{"formula": "NaMnSi2O6", "sg": "C2/c", "xc": "r2SCAN+U", "effective hole mass along a direction tilted 3° from the c axis [m_0]": 2.5, "effective hole mass parallel to b [m_0]": 14, "hole effective mass at 3° from the normal to the bc plane [m_0]": 48}
{"formula": "ZnAu2(CN)8·8H2O", "sg": "P-1", "xc": "r2SCAN+rVV10", "effective hole mass along a direction 2° from the a axis [m_0]": 14}
{"formula": "MnHfTiO6", "sg": "P42nm", "xc": "r2SCAN+U", "effective mass of holes in the a–b plane [m_0]": 1.9, "c-axis hole effective mass [m_0]": 2.2}
{"formula": "Ba3SnTeS4", "sg": "Cmcm", "xc": "r2SCAN+rVV10", "hole effective mass along the a axis [m_0]": 0.48, "effective hole mass parallel to b [m_0]": 3.3, "c-axis hole effective mass [m_0]": 26}
{"formula": "Ag2AlSbSe4", "sg": "P1", "xc": "r2SCAN+rVV10", "effective mass of holes in a direction inclined at 18° to [1−10] [m_0]": 0.54, "effective mass of holes in a direction inclined at 16° to [10−1] [m_0]": 0.99, "effective mass of holes in a direction inclined at 10° to [111] [m_0]": 1.7}
{"formula": "Mn5(SO3)2(SO4)(OH)4·2H2O", "sg": "P21/m", "xc": "r2SCAN+U", "c-axis hole effective mass [m_0]": 17, "effective hole mass parallel to b [m_0]": 24, "hole effective mass perpendicular to the bc plane [m_0]": 46}
{"formula": "rubidium gallium bromide (Rb4GaBr7)", "sg": "C2", "xc": "r2SCAN+rVV10", "effective hole mass along a direction 2° from the a axis [m_0]": 8.7, "effective hole mass parallel to b [m_0]": 36}
{"formula": "Na2In2B2P4O16(OH)2", "sg": "P2_1/c", "xc": "r2SCAN meta-GGA", "effective hole mass along a direction 11° from the a axis [m_0]": 5.4, "hole effective mass at 11° from the c* axis [m_0]": 8.0, "effective hole mass parallel to b [m_0]": 12}
{"formula": "CdZn3Al8S16", "sg": "R3m", "xc": "r2SCAN meta-GGA", "effective mass of holes in the a–b plane [m_0]": 0.96, "c-axis hole effective mass [m_0]": 1.5}
{"formula": "C24H30N2O6", "sg": "P1", "xc": "r2SCAN+rVV10", "hole effective mass at 17° from the b axis [m_0]": 5.0, "hole effective mass at 18° from the normal to the bc plane [m_0]": 10}
{"formula": "Ca3P2S8", "sg": "P-3m1", "xc": "r2SCAN meta-GGA", "effective mass of holes in the a–b plane [m_0]": 0.50, "c-axis hole effective mass [m_0]": 39}
{"formula": "Rb6H5I", "sg": "C2/m", "xc": "r2SCAN+rVV10", "hole effective mass at 16° from the c* axis [m_0]": 2.5, "effective hole mass parallel to b [m_0]": 5.6, "effective hole mass along a direction 16° from the a axis [m_0]": 5.8}